First-principles data

Crystal	Space group	System	Method	Remark	Result
cubic Ti3Sn	Pm-3m	Li_{Sn} defect, 1-in-8 replacement	r²SCAN	-	DOS within ~0.4 eV of EF 1.306 states/eV per atom
tetragonal HfTiCrIr	I4/mmm	-	WC	-	total magnetic moment per atom 0.19 μB per atom
Ni2CuSn4	R-3m	(10-11) surface, 10.7 Å film	HSE12s	-	work function 4.43 eV
rhombohedral Fe2Ir3	R-3m	-	r²SCAN	-	atomic volume 13.5 Å3/atom
rhombohedral CaZnAsH	R-3m	Ca_{i}⁰ defect, supercell size: 56 atoms	GGA-PBEsol	doubtful	total magnetization of the cell 0.452 Bohr magnetons; largest local magnetic moment (spin contribution) 0.015 Bohr magnetons
tetragonal PuOBr (plutonium oxybromide)	P4/nmm	(100) slab, 6.1 Å thick film	optPBE-vdW	doubtful	DOS within ~0.2 eV of EF 1.593 states/eV per atom; near-EF spin polarization 100 %
monoclinic Ge7C	Pm	P_{Ge} defect (site 3 of 7), 1-in-28 replacement	HSE	-	substitution energy E_sub 0.02 eV
monoclinic ordered GeS0.375Te0.625	Pm	Se_{Te} defect (site 1 of 5), 1-in-10 replacement	GGA-PBEsol	-	calculated energy separation between the highest filled and lowest empty states 0.000 eV
A15 V3Pd	-	As_{Pd} defect, 25% As-doped	mBEEF	-	DOS within ~0.4 eV of EF 0.972 states/eV per atom
SrPdSb	P-6m2	-	GGA-PBEsol	without LO-TO splitting	top zone-centre optical mode 197 cm^-1
hexagonal Ca5Ir3S9O3	P-62m	-	GGA-PBEsol	-	second-order elastic constant C44 36.11 GPa; maximum phonon frequency at Γ (simulation cell) 492.5 cm^-1; largest local magnetic moment (spin contribution) 0.059 Bohr magnetons
tetragonal CaSn2S3	I4/mmm	-	HSE	-	atomic volume 24.3 Å3/atom
Hf2N2O	P21/m	As substituting for N (4-fold site), 1 in 16	DD-r²SCANH+SOC	-	calculated largest energy gap near the Fermi level 2.461 eV; calculated energy separation between the highest filled and lowest empty states 2.461 eV
tetragonal AgGa6	P4/mmm	-	rev-vdW-DF2	-	DOS within ~0.4 eV of EF 0.365 states/eV per atom
hexagonal Fe6GaGe	P-6m2	V_{Fe}⁰ defect (site 2 of 2), 24-atom supercell, referenced to the pure elements	OFR2	doubtful: it includes the strain energy of another functional's geometry	formation energy 1.25 eV
triclinic InSb3S2Te4	P1	isolated sheet, 1-layer	rVV10	-	calculated VBM–CBM gap 0.58 eV